Computed values

UGa2PbCl8 in P2/m was studied in hybrid DFT (HSE06), where its calculated smallest direct gap equals 2.61 eV.

Ca2Ni4PtGe3 in P-4m2 was studied in DFT (r2SCAN) (remark: metallic, and in good metals electrons carry most of the heat), where its B/G equals 3.55, its longitudinal wave velocity equals 4.63 km s⁻¹, its transverse sound velocity equals 2.10 km s⁻¹, its Debye velocity equals 2.36 km s⁻¹, its Debye temperature equals 278 K and its κ_min equals 0.77 W/(m K).